First-principles data

Compound & Symmetry & Case & Theory & Remark & Static dielectric constant \\
\hline
CsBrF2 & P63/mmc & - & r2SCAN+D3(BJ) & - & 5.2 \\
YInCO & P6$_{3}$mc & - & DFT-PBEsol & doubtful & 21.1 \\
ZrRhAs & F$\bar{4}$3m & - & r2SCAN+D3(BJ)-ATM & - & 21.2 \\
Ag$_{2}$ScInS$_{4}$ & I$\bar{4}$ & [001], [100] shear strain component = +1.2% & DFT-PBEsol & - & 10.2 \\
RbBaP & F$\bar{4}$3m & - & DFT-PBEsol & doubtful & 11.1 \\
Li$_{3}$BrICl & Cc & biaxially strained by +0.75% in the (100) plane & DFT-PBEsol & - & 5.1 \\
SrLi$_{2}$GeS$_{2}$Se$_{2}$ & C2 & ε$_{biax}$ = +2% in the (001) plane, all other strains zero & DFT (r2SCAN) & - & 10.5 \\
Sr$_{2}$Al$_{2}$Si$_{2}$PN$_{5}$ & P1 & - & DFT (r2SCAN) & - & 13.5 \\